With r²SCAN, we obtain for Ca4GeN4 (P21/c, No. 14) a shear elastic modulus of 53 GPa and a modulus of elasticity of 134 GPa. Calculations on CsSb5S8 (Cm) with r2SCAN+rVV10 yield a shear elastic modulus of 12 GPa and a modulus of elasticity of 30 GPa. With r²SCAN, we obtain for Fe13Si2 (P-1) a shear elastic modulus of 75 GPa and a modulus of elasticity of 195 GPa. Calculations on Hf4Fe2In5 (P2/m, No. 10) with r²SCAN yield a shear elastic modulus of 60 GPa and a modulus of elasticity of 149 GPa. With r²SCAN, we obtain for Zr3ZnN (Cmcm, No. 63) a shear elastic modulus of 85 GPa and a modulus of elasticity of 211 GPa. Calculations on CuGaTeS (Cc) with r2SCAN+rVV10 yield a shear elastic modulus of 33 GPa and a modulus of elasticity of 86 GPa. With r2SCAN+rVV10, we obtain for La3SiSb (Cmmm) a shear elastic modulus of 31 GPa and a modulus of elasticity of 79 GPa. Calculations on LaGeH (Cmcm, No. 63) with r²SCAN yield a shear elastic modulus of 45 GPa and a modulus of elasticity of 112 GPa. With r²SCAN, we obtain for Sr4BiO7 (P21, No. 4) a shear elastic modulus of 41 GPa and a modulus of elasticity of 106 GPa. Calculations on ScAu2Al (Fm-3m) with PBEsol yield a shear elastic modulus of 25 GPa and a modulus of elasticity of 70 GPa. Calculations on MgTe (F-43m) with r2SCAN+rVV10 yield a shear elastic modulus of 13 GPa and a modulus of elasticity of 36 GPa. Calculations on ZrSnO3 (R3m) with r²SCAN yield a shear elastic modulus of 47 GPa and a modulus of elasticity of 126 GPa. With r2SCAN+rVV10, we obtain for La3AsS6 (Cmc21) a shear elastic modulus of 19 GPa and a modulus of elasticity of 50 GPa. With r2SCAN+rVV10, we obtain for La3AlSi2 (Pnma, No. 62) a shear elastic modulus of 35 GPa and a modulus of elasticity of 87 GPa. With r²SCAN, we obtain for MnFe2Co3 (P4/mmm, No. 123) a shear elastic modulus of 126 GPa and a modulus of elasticity of 315 GPa. Calculations on Sr4Fe3O10 (I4/mmm, No. 139) with r²SCAN yield a shear elastic modulus of 86 GPa and a modulus of elasticity of 216 GPa. With r²SCAN, we obtain for Zr3Ge2 (P4/mbm, No. 127) a shear elastic modulus of 86 GPa and a modulus of elasticity of 211 GPa. Calculations on CaGeN2 (I-42d, No. 122) with r2SCAN+rVV10 yield a shear elastic modulus of 55 GPa and a modulus of elasticity of 145 GPa. With r²SCAN, we obtain for Bi2O2(BO3) (Cmc21, No. 36) a shear elastic modulus of 45 GPa and a modulus of elasticity of 114 GPa. Calculations on L10 PdAu with r²SCAN yield a shear elastic modulus of 43 GPa and a modulus of elasticity of 119 GPa. With r²SCAN, we obtain for Dy2Cr2C3 (C2/m, No. 12) a shear elastic modulus of 78 GPa and a modulus of elasticity of 200 GPa. Calculations on 211 MAX phase Hf2AlC with LDA yield a shear elastic modulus of 113 GPa and a modulus of elasticity of 272 GPa. Calculations on Y3ThN4 (Cmmm, No. 65) with r²SCAN yield a shear elastic modulus of 113 GPa and a modulus of elasticity of 277 GPa. Calculations on ditungsten boride (I4/mcm, No. 140) with r²SCAN yield a shear elastic modulus of 171 GPa and a modulus of elasticity of 442 GPa. With r²SCAN, we obtain for Magnéli phase V5O9 a shear elastic modulus of 97 GPa and a modulus of elasticity of 252 GPa. Calculations on MgBeS2 (I-42d, No. 122) with r²SCAN yield a shear elastic modulus of 36 GPa and a modulus of elasticity of 93 GPa. With r2SCAN+rVV10, we obtain for Nd4Al2O9 (P21/c) a shear elastic modulus of 62 GPa and a modulus of elasticity of 161 GPa. With r²SCAN, we obtain for NiBe2 (I4/mmm, No. 139) a shear elastic modulus of 126 GPa and a modulus of elasticity of 302 GPa. With r2SCAN+rVV10, we obtain for CsHS3 (P21, No. 4) a shear elastic modulus of 6 GPa and a modulus of elasticity of 15 GPa. Calculations on NaBaSi (Cmcm, No. 63) with r2SCAN+rVV10 yield a shear elastic modulus of 15 GPa and a modulus of elasticity of 35 GPa. With r2SCAN+rVV10, we obtain for Li2SrSiS4 (I-42m, No. 121) a shear elastic modulus of 27.9 GPa and a modulus of elasticity of 70.3 GPa. With r²SCAN, we obtain for Zr2InN (P63/mmc) a shear elastic modulus of 86 GPa and a modulus of elasticity of 216 GPa.